DFT results

Formula	Case	Functional	Remark	Initial-state O 1s binding-energy shift (relative to its element's mean in the defect-free film) [eV]	Initial-state O 1s binding-energy shift (relative to the same atom without the defect) [eV]
low-density non-crystalline InGaZnO4 (mass density 5.24 g/cm³)	O atom (bonded to 2 Ga and 2 Zn; 3.33 Å from the defect) at interstitial H (charge +1; as a hydroxyl; nearest metals Ga at 2.4 Å, Zn at 2.7 Å, Zn at 2.9 Å, Zn at 2.9 Å and Ga at 3.1 Å)	r2SCAN	not checked against measurements; a learned potential made the glass; without the cell's charged background, about 0.2 eV higher per unit of positive charge; with the core hole its sign may differ	0.75	0.08